{"formula": "bare (0001)-oriented β-Si3N4 surface", "case": "surface Si atom (bonded to 3 N, and to N of the adsorbate; 0.2 Å below the adsorbate-free surface's top heavy atom; Si-N 1.73 to 1.76 Å, Si-adsorbate N 1.74 Å) beside intact adsorbed SiH2(NHtBu)2, areal coverage of 0.67 per square nanometer", "xc": "r²SCAN ΔSCF on r²SCAN+rVV10 geometries", "remark": "its lab check passed, but had no case like this; the surface is metastable, as it has a lower form; partly dissociated, with a bond stretched by over 18%; at best metastable, as a reacted form is lower", "Si 2p3/2 BE (vs. E_vac of the adsorbate-free surface, one-point calibration to experiment) [eV]": 107.34, "XPS chemical shift of Si 2p3/2 from the substrate component [eV]": 0.53, "initial-state contribution to the Si 2p3/2 core-level shift relative to the substrate peak [eV]": 0.50, "final-state component of the Si 2p3/2 CLS (referenced to the substrate line) [eV]": 0.03}
{"formula": "H-terminated Si0.5Ge0.5(100)-(2×1) (one H per dimer atom)", "case": "surface Si atom (bonded to 2 Si and Ge, and to Al of the adsorbate; 0.1 Å below the adsorbate-free surface's top heavy atom) beside the adsorbed product of the step Si-H* + AlCl3 → Si-AlCl2* + HCl, areal coverage of 0.82 per square nanometer", "xc": "r²SCAN ΔSCF on r²SCAN+rVV10 geometries", "remark": "its lab check passed, but had no case like this; one random arrangement of the alloy; the product may have lower forms", "Si 2p3/2 BE (vs. E_vac of the adsorbate-free surface, one-point calibration to experiment) [eV]": 103.87, "XPS chemical shift of Si 2p3/2 from the substrate component [eV]": -0.09, "initial-state contribution to the Si 2p3/2 core-level shift relative to the substrate peak [eV]": -0.20, "final-state component of the Si 2p3/2 CLS (referenced to the substrate line) [eV]": 0.11}
{"formula": "bare NiSi (010) substrate (Pnma axes, b < a, c)", "case": "Si atom (bonded to 2 Cl, and to 2 Si of the surface) of intact adsorbed SiCl2, areal coverage of 0.89 per square nanometer", "xc": "r²SCAN ΔSCF on r²SCAN+rVV10 geometries", "remark": "its lab check passed, but had no case like this; the thin slab distorts; the surface is metastable, as it has a lower form; at best metastable, as a reacted form is lower", "Si 2p3/2 BE (vs. EF, one-point calibration to experiment) [eV]": 100.73, "XPS chemical shift of Si 2p3/2 from the substrate component [eV]": 1.16, "initial-state contribution to the Si 2p3/2 core-level shift relative to the substrate peak [eV]": 0.80, "final-state component of the Si 2p3/2 CLS (referenced to the substrate line) [eV]": 0.36}
{"formula": "silylated SiO2 (α-cristobalite, (101) face) with 2.4 –OSi(CH₃)₃ and 2.4 residual OH per nm²", "case": "surface Si atom (bonded to O and 2 C, and to Si of the adsorbate; 1.4 Å below the adsorbate-free surface's top heavy atom) beside reacted SiH2 (turned into CH5Si (with CH3 from the slab, on Si)), areal coverage of 0.61 per square nanometer", "xc": "r²SCAN ΔSCF on r²SCAN+rVV10 geometries", "remark": "its lab check passed, but had no case like this; one of several forms of this termination; other products may be lower", "Si 2p3/2 BE (vs. E_vac of the adsorbate-free surface, one-point calibration to experiment) [eV]": 105.47, "XPS chemical shift of Si 2p3/2 from the substrate component [eV]": -2.37, "initial-state contribution to the Si 2p3/2 core-level shift relative to the substrate peak [eV]": -1.75, "final-state component of the Si 2p3/2 CLS (referenced to the substrate line) [eV]": -0.62}
{"formula": "bare monoclinic HfO2(001)", "case": "Si atom (in C3H9Si; bonded to 3 C, and to O of the surface) of reacted SiMe3(NHSiMe3) (split into C3H10NSi (on Hf) and C3H9Si (on O)), coverage 0.95 per nm²", "xc": "HSE06 ΔSCF on r²SCAN+rVV10 geometries", "remark": "its lab check passed, but had no case like this; the surface is metastable, as it has a lower form; other products may be lower", "Si 2p3/2 BE (vs. E_vac of the adsorbate-free surface, one-point calibration to experiment) [eV]": 106.43}
{"formula": "bare, unpassivated (001) surface of the C54 polymorph of TiSi2", "case": "Si atom (in Br2Si; bonded to 2 Br, and to 2 Si and 2 Ti of the surface) of reacted SiBr4 (split into Br2Si (on Si and Ti) and 2 × Br (on Ti)), areal coverage of 0.64 per square nanometer", "xc": "PBEsol ΔSCF on r²SCAN+rVV10 geometries", "remark": "its lab check passed, but had no case like this; the thin slab distorts; the surface is metastable, as it has a lower form; other products may be lower", "Si 2p3/2 BE (vs. EF, one-point calibration to experiment) [eV]": 100.22, "XPS chemical shift of Si 2p3/2 from the substrate component [eV]": 1.06}
{"formula": "Si(100)-(2×1):H,OH with one of each on every dimer and all OH along the same edge of the row", "case": "surface Si atom (bonded to H and 2 Si, and to P of the adsorbate; 1.5 Å below the adsorbate-free surface's top heavy atom) beside reacted PCl3 (split into Cl2P (on Si) and Cl (on Si)), areal coverage of 0.85 per square nanometer", "xc": "HSE06 ΔSCF on r²SCAN+rVV10 geometries", "remark": "its lab check passed, but had no case like this; the surface is metastable, as it has a lower form; other products may be lower", "Si 2p3/2 BE (vs. E_vac of the adsorbate-free surface, one-point calibration to experiment) [eV]": 104.18, "XPS chemical shift of Si 2p3/2 from the substrate component [eV]": 0.50}